Simulation summary

Ir [Fm-3m], free-standing 1.09 nm thick (110) film, 8 atomic layers, with 9.5 H atoms/nm² adsorbed in an ordered layer on the top face; PBEsol on rescaled r²SCAN geometries (remark: not checked against measurements); E_ads per H atom (vs. ½ H2, negative = exothermic, ZPE excluded) -0.80 eV
Mo [Im-3m], free-standing 0.67 nm thick (110) film, 3 atomic layers, with 7.1 H atoms/nm² adsorbed in an ordered layer on the top face; RPBE on rescaled r²SCAN geometries (remark: not checked against measurements); E_ads per H atom (vs. ½ H2, negative = exothermic, ZPE excluded) -0.68 eV
Al3Sc [Pm-3m], substrate-free layer, 1.02 nm thick, parallel to the (100) plane, 5 atomic layers, Al-terminated on both sides, ordered H adlayer of 6 atoms/nm² on the top surface; RPBE on rescaled r²SCAN geometries (remark: not checked against measurements); E_ads per H atom (vs. ½ H2, negative = exothermic, ZPE excluded) 0.09 eV
NbAs [I41md], substrate-free layer, 0.59 nm thick, parallel to the (001) plane, asymmetric slab of 4 atomic layers, ordered H adlayer (8.3 atoms/nm²) on the Nb-terminated top surface; DFT (r2SCAN) (remark: not checked against measurements; magnetic here, unlike the bulk, perhaps spuriously); E_ads per H atom (vs. ½ H2, negative = exothermic, ZPE excluded) -0.71 eV